Crystal; Space group; Theory; Formation energy [eV/atom]
LaYCu2GeSi; P3m1; DFT-r2SCAN; -0.73